Computed values

Within DFT-PBEsol, wurtzite SiC (wurtzite-type initial configuration) is found to have a relative total energy (P3m1 phase taken as zero) of 2.97 meV/atom.